zinc-blende aluminum phosphide (F-43m)
functional: diffusion Monte Carlo on cohesion (with LDA's fixed nodes)
cohesive energy by diffusion Monte Carlo: 4.20 eV per atom
experiment: cohesive energy 198 kcal/mol (zincblende)

SiNCl (Pca2_1)
functional: diffusion Monte Carlo on cohesion (with LDA's fixed nodes)
cohesive energy by diffusion Monte Carlo: 5.00 eV per atom

alpha-lead(II) oxide (P4/nmm)
functional: diffusion Monte Carlo on cohesion (with LDA's fixed nodes)
cohesive energy by diffusion Monte Carlo: 4.09 eV per atom
experiment: cohesive energy 3.4214 eV per atom (red, 0 K)

wurtzite BeTe (P63mc)
functional: diffusion Monte Carlo on cohesion (with LDA's fixed nodes)
cohesive energy by diffusion Monte Carlo: 3.40 eV per atom
experiment: BeTe (F-43m): cohesive energy 3.43 eV per atom (heats of formation)

BaCs2Te2O8 (Cm)
functional: diffusion Monte Carlo on cohesion (with LDA's fixed nodes)
cohesive energy by diffusion Monte Carlo: 3.85 eV per atom

chalcopyrite NaPN2 (I-42d)
functional: diffusion Monte Carlo on cohesion (with LDA's fixed nodes)
cohesive energy by diffusion Monte Carlo: 4.31 eV per atom

magnesium heptaboride (MgB7) (Amm2)
functional: diffusion Monte Carlo on cohesion (with LDA's fixed nodes)
cohesive energy by diffusion Monte Carlo: 5.48 eV per atom

Al2Cs26P6Te7 (P-3)
functional: diffusion Monte Carlo on cohesion (with LDA's fixed nodes)
cohesive energy by diffusion Monte Carlo: 2.43 eV per atom

T2-Al2MgC2 (P-3m1)
functional: diffusion Monte Carlo on cohesion (with LDA's fixed nodes)
cohesive energy by diffusion Monte Carlo: 4.92 eV per atom

aluminum thiophosphate (AlPS4) (I-4)
functional: diffusion Monte Carlo on cohesion (with LDA's fixed nodes)
cohesive energy by diffusion Monte Carlo: 3.83 eV per atom

BaSb2O6 (P-31m)
functional: diffusion Monte Carlo on cohesion (with LDA's fixed nodes)
cohesive energy by diffusion Monte Carlo: 4.80 eV per atom

cubic barium zirconate
functional: diffusion Monte Carlo on cohesion (with LDA's fixed nodes)
cohesive energy by diffusion Monte Carlo: 6.87 eV per atom

Be11CN6 (R3)
functional: diffusion Monte Carlo on cohesion (with LDA's fixed nodes)
cohesive energy by diffusion Monte Carlo: 5.09 eV per atom

Al2BeSiN4 (I-42m)
functional: diffusion Monte Carlo on cohesion (with LDA's fixed nodes)
cohesive energy by diffusion Monte Carlo: 5.81 eV per atom

Ca2Ba2Sb2O (I4/mmm)
functional: diffusion Monte Carlo on cohesion (with LDA's fixed nodes)
cohesive energy by diffusion Monte Carlo: 3.99 eV per atom

SiB2CS2 (P3m1)
functional: diffusion Monte Carlo on cohesion (with LDA's fixed nodes)
cohesive energy by diffusion Monte Carlo: 5.49 eV per atom

ScY3O6 (Ia-3)
functional: diffusion Monte Carlo on cohesion (with LDA's fixed nodes)
cohesive energy by diffusion Monte Carlo: 7.22 eV per atom

silicon tetraiodide (SiI4) (I-42m)
functional: diffusion Monte Carlo on cohesion (with LDA's fixed nodes)
cohesive energy by diffusion Monte Carlo: 2.41 eV per atom
experiment: SiI4 (Pa-3): cohesive energy 2.18 eV per atom (heats of formation)

calcite-type AlBO3 (R-3c)
functional: diffusion Monte Carlo on cohesion (with LDA's fixed nodes)
cohesive energy by diffusion Monte Carlo: 6.58 eV per atom

Sc2SbNSe3 (P-3m1)
functional: diffusion Monte Carlo on cohesion (with LDA's fixed nodes)
cohesive energy by diffusion Monte Carlo: 4.39 eV per atom

L-SbOF (Pnma)
functional: diffusion Monte Carlo on cohesion (with LDA's fixed nodes)
cohesive energy by diffusion Monte Carlo: 4.00 eV per atom

Al2Be3C3 (R-3m)
functional: diffusion Monte Carlo on cohesion (with LDA's fixed nodes)
cohesive energy by diffusion Monte Carlo: 5.20 eV per atom

calcium carbide (CaC2) (P4_2/mnm)
functional: diffusion Monte Carlo on cohesion (with LDA's fixed nodes)
cohesive energy by diffusion Monte Carlo: 5.80 eV per atom

P3O6F3 (R3m)
functional: diffusion Monte Carlo on cohesion (with LDA's fixed nodes)
cohesive energy by diffusion Monte Carlo: 4.76 eV per atom